Simulation summary

[r²SCAN] CsCu3Sc12Ge3Te12 in P-62m (remark: the magnetic order is undecided): largest atomic moment = 0.19 μB, magnetisation = 0.03 T, size of the spin polarisation at Fermi level = 7 %, lead of parallel spins over the best other order = 0.0 meV per magnetic atom
[r²SCAN] rhombohedral silver chromium tin telluride (Ag4CrSn3Te8) in R-3m (remark: the magnetic order is undecided): largest atomic moment = 3.54 μB, size of the spin polarisation at Fermi level = 23 %, lead of parallel spins over the best other order = 4 meV per magnetic atom
[r2SCANh] Mg11PdW12O48 in P2 (remark: the magnetic order is undecided): largest atomic moment = 1.32 μB, magnetisation = 0.03 T
[r2SCAN+U] orthorhombic iron gold oxide (FeAuO3) in Pnma: largest atomic moment = 3.76 μB, magnetisation = 0.00 T, lead of parallel spins over the best other order = -189 meV per magnetic atom
[r²SCAN] cubic zirconium cobalt nickel germanide (Zr4CoNi3Ge4) in P-43m: largest atomic moment = 1.10 μB, magnetisation = 0.06 T, size of the spin polarisation at Fermi level = 91 %, lead of parallel spins over the best other order = 14 meV per magnetic atom
[r²SCAN] tetragonal aluminum tungsten oxide (AlWO4) in I4_1md: largest atomic moment = 0.40 μB, magnetisation = 0.00 T, lead of parallel spins over the best other order = -9 meV per magnetic atom
[r2SCAN+rVV10] orthorhombic Cs5BC5 in C222_1 (remark: the magnetic order is undecided): largest atomic moment = 0.05 μB, magnetisation = 0.01 T, size of the spin polarisation at Fermi level = 16 %
[r²SCAN] triclinic InGa6TcSi8O28 in P1: largest atomic moment = 2.32 μB, magnetisation = 0.09 T
[r²SCAN] monoclinic chromium selenide (CrSe2) in C2/m (remark: the magnetic order is undecided): largest atomic moment = 2.52 μB, magnetisation = 0.00 T, size of the spin polarisation at Fermi level = 0.00 %
[r2SCAN+rVV10] Y2Bi2Ni2ThO4 in I4/mmm (remark: the magnetic order is undecided): largest atomic moment = 0.62 μB, magnetisation = 0.09 T, size of the spin polarisation at Fermi level = 41 %, lead of parallel spins over the best other order = 0.0 meV per magnetic atom
[r2SCAN+U] monoclinic copper nickel molybdenum oxide (Cu2Ni2Mo3O12) in C2/c (remark: the magnetic order is undecided): largest atomic moment = 1.69 μB, magnetisation = 0.18 T, lead of parallel spins over the best other order = -0.2 meV per magnetic atom
[r²SCAN] tetragonal intermetallic Fe3Co4Zn in P4/mmm: largest atomic moment = 2.99 μB, magnetisation = 1.88 T, size of the spin polarisation at Fermi level = 52 %, lead of parallel spins over the best other order = 230 meV per magnetic atom